DFT results

At the scalar-relativistic r2SCAN level, an isolated pair of neutral Hf and Os atoms (lowest electronic state found) shows a highest occupied orbital eigenvalue εH at 0.45 Å of -3.20 eV, a highest occupied orbital eigenvalue εH at 0.5 Å of -3.01 eV, a highest occupied orbital eigenvalue εH at 0.6 Å of -2.44 eV, a highest occupied orbital eigenvalue εH at 0.7 Å of -2.49 eV, a highest occupied orbital eigenvalue εH at 0.8 Å of -2.59 eV and a highest occupied orbital eigenvalue εH at 0.9 Å of -3.14 eV.